DFT results

bare a-InGaZnO₄, surface Zn atom (bonded to 3 O; 1.2 Å below the adsorbate-free surface's top heavy atom) beside intact adsorbed SiMe3(NHSiMe3), surface coverage 0.86 nm⁻²; r2SCAN on r2SCAN+rVV10 geometries (remark: one small patch, and a learned potential made the glass; a bond of the surface opens); ground-state partial charge on Zn from Bader analysis 1.26 e; Zn Bader charge (core-hole state, incl. hole charge) 1.84 e